Computed values

Q: What does DFT-HSE06 give for In on Hf's site next to Zr on Hf's site in monoclinic HfO2 in P21/c (charge +1, spin 1, about C1 symmetry, nucleus: O with 3 Hf at 2.10 to 2.15 Å and 1 O at 2.32 Å, 5.05 Å from the atom with the most spin)?
A: The ¹⁷O Fermi contact term is -24.7 MHz, the uniaxial hyperfine constant b of the oxygen-17 nucleus (A∥ = a + 2b) is -26.5 MHz, the ¹⁷O NQCC is -5.02 MHz, the EFG asymmetry parameter η is 0.28, the Voronoi atomic spin population ρ is 0.324 electrons and the local s-channel spin population (PAW-sphere projection) is 0.008 electrons.

Task: estimate the DFT-r2SCAN result for Ti-site Hf in amorphous Ti$_{47}$N$_{33}$O$_{20}$ (unweighted average over sites) (remark: not checked against measurements; a learned potential made the glass).
Answer: substitutional formation energy referenced to bulk Hf and bulk Ti 0.26 eV

Q: What does LAK on r²SCAN geometries give for an O atom (bonded to 2 In and 2 Ga; 3.68 Å from the defect) at an O vacancy holding two H (charge +2; as one H on metal and a hydroxyl; the missing O was bonded to 2 In and 2 Ga; nearest metals Ga at 1.8 Å, In at 2.4 Å, Ga at 2.4 Å, In at 2.4 Å and Ga at 3.4 Å) in a-InGaO (In:Ga = 3:1) (remark: such values missed their lab check; a learned potential made the glass)?
A: The ¹⁷O C_Q is 3.14 MHz.

Task: estimate the optB88-vdW//rev-vdW-DF2 result for the reaction Ru(chd)(CO)3* → Ru(chd)(CO)2* + CO* on Ru(10-15) precovered with 5.9 O per nm² (1.69 nm² cell, chd: 1,3-cyclohexadiene) (remark: the same calculation in rev-vdW-DF2 missed its lab check on clean surfaces' barriers; a ligand is bound by another atom than usual; the layer rearranges into a higher form than its reference, and a lower one may exist; an adsorbed state may be short-lived; the search may have missed a lower arrangement of the layer).
Answer: energy barrier for the surface reaction from the adsorbed initial state 0.06 eV